Simulation summary

* Zr3Ti2N5 (I4/mmm), (001) surface, 11.1 Å film: r2SCAN+D3(BJ)-ATM (remark: doubtful) mean density of states in a window of roughly ±0.2 eV centred on EF 0.442 states/eV per atom
* orthorhombic NbW2Rh3Al6 (Cmmm): r2SCAN meta-GGA volume per atom 14.5 A^3/atom
* Fe2Co3, (0001) film, about 8 Å thick ({111} on the underlying cubic axes), with Mn for the outermost Co: PBEsol+SOC net magnetization 2.44 Bohr magnetons per atom
* (0001) rhombohedral TaW2Mo2 surface (R-3m), 9.1 Å film: r2SCAN+SOC mean density of states in a window of roughly ±0.2 eV centred on EF 0.769 states/eV per atom